Calculated properties

substitutional N on an O site with added H near the amorphous HfO2/amorphous InGaZn4O7 interface, within non-crystalline InGaZn4O7, 0.5 Å from interface no. 1
functional: r²SCAN
remark: one site in one model; the defect moves or rebonds away from this site; its depth differs with its charge; the passivant doesn't stay bonded at the defect; includes a wider rearrangement of the stack; not checked against measurements
H binding energy relative to interstitial H 5.8 Å into a-InGaZn4O7, positive if bound, EF at the VBM of a-InGaZn4O7: -0.21 eV

pristine (100) face of TiN, ordered monolayer of the thiol C11H25NS (R-SH → RS* + ½ H2, R = 11-aminoundecyl)
functional: optB88-vdW on rev-vdW-DF2 geometries
remark: this kind of calculation missed its lab check
energetically most favorable coverage on a per-molecule basis (out of 3.2, 3.74 and 4.48): 4.48 molecules/nm²

amorphous In-Ga-Zn oxide (In:Ga:Zn = 3:1:1), O atom (bonded to 2 In and 1 Zn; to 3 In and 1 Zn without the defect; 2.23 Å from the defect) at an O vacancy (charge +2; the missing O was bonded to 3 In; nearest metals In at 2.4 Å, In at 2.5 Å, In at 3.0 Å, Zn at 3.1 Å and In at 3.2 Å)
functional: r²SCAN
remark: not checked against measurements; a learned potential made the glass; without the cell's charged background, about 0.2 eV higher per unit of positive charge; with the core hole its sign may differ
initial-state contribution to the O 1s binding energy shift from the average over O atoms in the defect-free film: 0.11 eV
initial-state chemical shift of the O 1s XPS binding energy from the same atom's defect-free value: 0.36 eV

gaseous AlCl(NiPr2), name: chloro(diisopropylamido)aluminium
functional: G0W0@ωB97X-D3(BJ)//ωB97X-D3(BJ)
remark: not checked against measurements
vertical ionization energy from occupied level 7 (counted from the HOMO, degenerate levels as one): 12.1 eV
vertical ionization energy from occupied level 8 (counted from the HOMO, degenerate levels as one): 12.7 eV
vertical ionization energy from occupied level 9 (counted from the HOMO, degenerate levels as one): 13.2 eV
vertical ionization energy from occupied level 10 (counted from the HOMO, degenerate levels as one): 13.7 eV
vertical ionization energy from occupied level 11 (counted from the HOMO, degenerate levels as one): 14.0 eV
vertical ionization energy from occupied level 12 (counted from the HOMO, degenerate levels as one): 14.3 eV

quartz-type GeO2, P-Y pair (P_Ge–Y_Ge), charge 0, C1 symmetry, local vibrational mode: the 2nd highest of 9, mainly a stretch of O-P
functional: RPBE at r2SCAN's lattice
remark: its lab check passed, but had no case like this
harmonic vibrational wavenumber: 1023 cm⁻¹

low-density a-SiO2, reaction Si-O + HCl → Si-Cl + H-O of one molecule with one Si-O bond, one bond chosen as representative, 1.62 Å long, coordination 4 O at the attacked Si and 2 Si at the leaving O, angle at that O 123°
functional: r2SCAN+rVV10
remark: the glass is a bond-switching model; rough, as the saddle's unstable mode wasn't resolved
zero-point vibrational energy (ZPVE) correction to the saddle-point energy relative to the free molecule and the gas-free glass: 0.12 eV

a bilayer of PtSSe (Se-Pt-S from the bottom) on H-MoTe2 in AbA AcB stacking, sites lettered from the bottom, anions in capitals, strained to a common lattice
functional: optB86b-vdW
remark: not checked against measurements; sensitive to the choice of valence shells
total energy relative to the AbA BaC configuration: 87.23 meV per unit cell
interlayer spacing d (between the facing atomic planes): 3.923 Å

Si2N2O/Si(001) stack, Si atom (bonded to 3 O at 1.63 to 1.66 Å and 1 Si at 2.47 Å; 1.4 Å from the defect's centre; 1.3 Å into the amorphous Si2N2O from the interface) at an O vacancy (charge 0; 0.1 Å into the Si from the interface) in a stack
functional: HSE06
remark: one small model of the interface
IAO atomic charge of silicon in the electronic ground state: 1.38 e

wurtzite AlN, Ga-Y pair (Ga_Al–Y_Al), charge +1, spin 1/2, about C1 symmetry, nucleus: N with 2 Al at 1.91 to 1.95 Å, 1 Ga at 1.97 Å and 1 Y at 2.20 Å, with the most spin
functional: DD-PBE0 on HSE06 geometries
¹⁴N Fermi contact hyperfine constant: 26.0 MHz
¹⁴N dipolar HFCC A_dip (A∥ = A_iso + 2A_dip): 33.0 MHz
¹⁴N nuclear quadrupole coupling constant: 4.42 MHz
spin density integrated over the atom's Voronoi cell: 0.688 electrons

transition state for protolytic elimination of HBr from NbBr5 + CH3CH(CH3)OH to form Nb(CH3CH(CH3)O)Br4 in the gas phase, reaction path with spin multiplicity 1
functional: ωB97X-D3(BJ)
length of the breaking Nb–Br bond: 2.90 Å
Mayer bond order of the breaking Nb–Br bond: 0.55
length of the breaking H–O bond: 1.38 Å
Mayer bond order of the breaking H–O bond: 0.23
r(Nb–O) for the bond being formed: 1.96 Å
Mayer bond order of the forming Nb-O bond: 0.76

amorphous Ga-Zn-O with Ga:Zn = 1:2, O atom (bonded to 1 Ga and 2 Zn at 1.83 to 1.97 Å), undefected host, quenched structure no. 5
functional: r²SCAN
remark: such values missed their lab check; a learned potential made the glass; the sign means little, as η is near 1
NQCC C_Q for ¹⁷O: 4.20 MHz
quadrupolar asymmetry: 0.90

cubic W (Im-3m, no. 229), freestanding 1.12 nm thick membrane with (110) surface orientation, made, 5-atomic-layer slab, ordered H adsorption on the top side at 7 × 10¹⁴ atoms/cm², conduction along [1-1-1] at 300 K, site-projected within atomic spheres
functional: r²SCAN
fraction of the ballistic conductance carried by the adsorbed H atoms: 0.3 %
fraction of the ballistic conductance carried by layer 1 from the top: 27.6 %
fraction of the ballistic conductance carried by layer 2 from the top: 14.7 %
fraction of the ballistic conductance carried by layer 3 from the top: 14.4 %
fraction of the ballistic conductance carried by layer 4 from the top: 13.5 %
fraction of the ballistic conductance carried by layer 5 from the top: 29.5 %

orthorhombic Hf0.5Zr0.5O2(100) on amorphous SiO2, O atom (bonded to 1 Zr at 2.05 Å, 2 Hf at 2.08 to 2.20 Å and 1 La at 2.73 Å; bonded to the added La; 2.8 Å into the orthorhombic Hf0.5Zr0.5O2 from the interface) at an O vacancy with 2 La in place of Zr and Hf beside it (charge 0; 0.8 Å into the orthorhombic Hf0.5Zr0.5O2 from the interface) in a stack
functional: r2SCAN ΔSCF on HSE06 geometries
remark: atoms' shifts narrowly missed their lab check; one small model of the interface; the alloy is an ordered stand-in
defect-induced shift in the O 1s binding energy of the same atom: -0.47 eV

amorphous In-Zn oxide (In:Zn = 1:5), O atom (bonded to 4 Zn; 3.55 Å from the defect) at an O vacancy (charge +2; the missing O was bonded to 1 In and 3 Zn; nearest metals Zn at 2.4 Å, Zn at 2.5 Å, Zn at 2.7 Å, Zn at 3.1 Å and In at 3.1 Å)
functional: HSE06 on r2SCAN geometries
remark: such values missed their lab check; a learned potential made the glass; includes a lasting rearrangement of the glass
NQCC C_Q for ¹⁷O: 1.71 MHz

Si-terminated NbSi2(10-12) with O at the transition state for inward diffusion, θ_O = 9.8 nm⁻² (10 atoms/cell), least-bound adatom between its lowest on-surface minimum and its lowest subsurface minimum at depth ≤ 2.15 Å, rest of the adlayer still adsorbed
functional: rev-vdW-DF2
remark: the layer reconstructs the surface, and other reconstructions may be lower; the saddle leads to a state with another adatom moved
wavenumber ν̃ of the lower of two localised O modes across the path in a static lattice: 295 cm⁻¹
ν⊥(O) (higher of two modes perpendicular to the path, fixed host): 730 cm⁻¹

the reaction AlH(CH3)2* → AlH(CH3)* + CH3* on Al-terminated θ-CuAl2(001) precovered with 2.2 dmap per nm², 1.83 nm² cell, dmap: 1-dimethylamino-2-propoxide
functional: RPBE//rev-vdW-DF2
remark: the surface itself rearranges; the layer rearranges into a higher form than its reference, and a lower one may exist; it binds differently on the clean surface; the clean surface's cell may differ in width
ΔEa,app (covered − clean), with gas-phase reference states: 1.63 eV

Si2N2O, recoil event initiated on the oxygen sublattice, sinoite structure, c < b < a, PKA bonded to 2 Si, 200-atom supercell, 0 K, recoil along [-0.39 1 -0.21], 48° from the direction to a bonded neighbor, impact parameter 0.6 Å with the N atom 2.6 Å ahead, single trajectory, PKA energy 22.6 eV
functional: r2SCAN molecular dynamics
number of nitrogen vacancies remaining: 0.00
number of oxygen vacancies remaining: 1
number of silicon vacancies remaining: 0.00
residual misplaced atom count (interstitial, shifted or anti-site): 1
number of atoms that replaced another atom of the same element: 0.00
final displacement of the primary knock-on atom: 5.9 Å

wurtzite GaN (P63mc), Li on Ga's site next to P on N's site, charge -2, C3v symmetry, local vibrational mode: the highest of 7, mostly of atoms other than the defect's Li
functional: r²SCAN
remark: may lie within the host's longitudinal optical band
fractional contribution to the mode's kinetic energy from the largest contributor of 3 nitrogen atoms 1.99 Å from the defect's lithium: 0.28
fraction of the mode's kinetic energy on an N atom 1.99 Å from the defect's Li (2nd largest fraction among 3 such atoms): 0.27
KE(N)/KE(mode) for N at 1.99 Å from defect Li (3rd highest ratio of 3 such atoms): 0.20

glassy Ga2O3, O atom (bonded to 3 Ga; 3.53 Å from the defect) at interstitial H (charge -1; as H on metal; nearest metals Ga at 1.6 Å, Ga at 2.8 Å, Ga at 2.9 Å, Ga at 3.0 Å and Ga at 3.2 Å)
functional: r²SCAN
remark: such values missed their lab check; a learned potential made the glass; usually not the lowest form at this charge
NQCC C_Q for ¹⁷O: 6.49 MHz
quadrupolar asymmetry: 0.47

amorphous Ga-Zn-O with Ga:Zn = 1:5, O atom (bonded to 4 Zn; 3.91 Å from the defect) at interstitial H (charge +1; as a hydroxyl; nearest metals Zn at 2.5 Å, Zn at 2.5 Å, Ga at 2.7 Å, Zn at 2.9 Å and Zn at 3.3 Å)
functional: r²SCAN
remark: not checked against measurements; a learned potential made the glass; without the cell's charged background, about 0.2 eV higher per unit of positive charge; with the core hole its sign may differ
initial-state contribution to the O 1s binding energy shift from the average over O atoms in the defect-free film: -0.49 eV
initial-state chemical shift of the O 1s XPS binding energy from the same atom's defect-free value: 0.00 eV

a-InGaZnO4 (cooling rate 3 K/ps), Ga atom (with a share of the trapped electrons; neighbours O at 1.84, 1.96 and 1.97 Å; nearest metal Zn at 2.44 Å; 1.64 Å from the defect) at an O vacancy holding one H (charge -1; as H on metal; the missing O was bonded to 2 Ga and 2 Zn; nearest metals Ga at 1.6 Å, Zn at 1.7 Å, Zn at 2.0 Å, Ga at 2.5 Å and Zn at 3.4 Å)
functional: HSE06 ΔSCF on r2SCAN geometries
remark: not checked against measurements; a learned potential made the glass; it may ionize in a larger cell; metals trap two of the electrons, and in HSE06 such forms are almost never as stable as charge +1; without the cell's charged background, about 0.2 eV higher per unit of positive charge
Ga 2p core-level shift (CLS) from the mean Ga binding energy in the pristine film: -0.79 eV

amorphous La2Hf2O7, one H2O molecule
functional: r2SCAN+rVV10
remark: not checked against measurements; a learned potential made the glass; for the intact gas, which may also react with the glass; in some cells a lower site may be missing, or the energy may include a settling of the glass
E_sol (most stable site, vs. free gas, < 0 if bound, median of 2 cells): -0.80 eV
E_sol + ΔZPE (lowest-energy site, free-gas reference, negative if bound, median of 2 cells): -0.69 eV

Si-Si oxidation step for Si in NH3/H2O2/H2O solution (cluster model: SiH2F-SiH3), stepwise oxidation by 1 molar preassociated etchant with 3 added explicit waters
functional: ωB97M-V/SMD//B3LYP-D4
remark: this method missed its lab check
E_elec(RC) rel. to isolated reactants: -30.6 kJ mol⁻¹
electronic energy ΔE of transition state 1 (2 hydrogen transfers and Si–O bond formation) referenced to the free reactants: -15.9 kJ mol⁻¹
ΔE_elec of the intermediate (adduct) vs. separated reactants: -67.3 kJ mol⁻¹
ΔEel of the second saddle point vs. separated reactants, Si-O forms, Si-Si breaks, O-O breaks and H transfer: -28.5 kJ mol⁻¹
ΔEel(separated reactants → product complex): -603.0 kJ mol⁻¹

TiN/o-Hf0.5Zr0.5O2/TiN stack in short circuit ((001)-oriented Pca2_1 film, Ti-terminated (111) electrodes), 8 cation planes, ordered alloy model, TiN in the rock-salt structure strained to fit the film, abrupt interfaces with a single polar domain, P counted from cubic fluorite, top-interface first electrode plane with its metal swapped for Al, polarized toward the top interface
functional: r2SCAN+rVV10
remark: the same calculation in HSE06 missed its lab check; electrons in the film probably pin an interface's barrier; the film became distorted at an interface
electron Schottky barrier height with polarization pointing away from the interface: 0.98 eV
EC − EF at the interface that the polarisation points towards: 0.27 eV
hole barrier Φh at the interface with negative bound polarization charge: 3.62 eV
hole injection barrier at the electrode to which the polarization points: 4.34 eV